Computed values

| crystal | symmetry | system | method | remark | result |
|---|---|---|---|---|---|
| 4H-silicon carbide | - | Ge_Si-C_Si pair, 4H polytype, charge 0, Cs symmetry, local vibrational mode: the 2nd highest of 4, mainly a stretch of C-C, in a phonon gap | RPBE at r2SCAN's lattice | its lab check passed, but had no case like this | mode frequency (harmonic) 704 cm^-1 |
| otherwise H-terminated Si(001)-2×1 | - | band of the bend of CH bonded to C and Si (the 2nd highest in wavenumber of 3 such; one mode per cell) at the reacting site after the step C2H2(g) → C2H2* (at the two atoms of one dimer (bare Si and bare Si)), in-plane cell area of 2.4 nm² | DFT (PBEsol) | the product may have lower forms | harmonic normal-mode frequency 1002 cm^-1 |
| amorphous SiO2 with 4.1 OH/nm² | - | band of the antisymmetric deformation of CH3 bonded to Si (4 modes per cell) at the reacting site before the step O-H* + O-SiMe2(NMe2)* → (O)2SiMe2* + HNMe2 (earlier: SiMe2(NMe2)2 binds at O-H and loses NMe2 as HNMe2), in-plane cell area of 1.5 nm² | r2SCAN+rVV10 | such values missed their lab check in r2SCAN+rVV10; one small patch, and a learned potential made the glass | intensity-weighted band center in the harmonic approximation 1445 cm^-1; harmonic wavenumber ν̃ of the deuterated analogue (D instead of H) 1042 cm^-1 |
| bare monoclinic HfO2(-111) | - | band of the skeletal bend at Hf bonded to three Cl and two O (mixed with the antisymmetric Hf-O stretch of O bonded to four Hf; antisymmetric Hf-O stretch of O bonded to three Hf; the lower in wavenumber of 2 such; one mode per cell) at the reacting site after the step HfCl4 → HfCl3* + Cl*, 1.3 nm² cell | DFT (PBEsol) | such values missed their lab check in r2SCAN+rVV10; the product may have lower forms; less sure, as it couples to atoms that were held | harmonic normal-mode frequency 448 cm^-1 |
| β-silicon nitride | No. 176 | Ge_Si-C_Si pair, charge -2, C1 symmetry, local vibrational mode: the 2nd highest of 2 found about its light atoms, mostly of atoms other than the defect's C, in a phonon gap | DFT (r2SCAN) | its lab check passed, but had no case like this; further local modes may be missing; may lie within the host's longitudinal optical band | mode frequency (harmonic) 754 cm^-1 |
| alpha-alumina | No. 167 | Si_Al-C_O pair, charge -3, C1 symmetry, local vibrational mode: the 2nd highest of 2 | DFT (r2SCAN) | its lab check passed, but had no case like this | mode frequency (harmonic) 964 cm^-1; harmonic vibrational frequency with silicon-30 substituted for the defect's silicon-28 atom 963 cm^-1; harmonic LVM frequency (defect carbon as ¹³C instead of ¹²C) 937 cm^-1 |
| hafnon (hafnium silicate) | - | Si_Hf defect, charge 0, Cs symmetry, local vibrational mode: the 2nd highest of 4, mostly of atoms other than the defect's Si, in a phonon gap | HSE06 at r2SCAN's lattice | its lab check passed, but had no case like this; the structure may be metastable in r2SCAN | mode frequency (harmonic) 821 cm^-1 |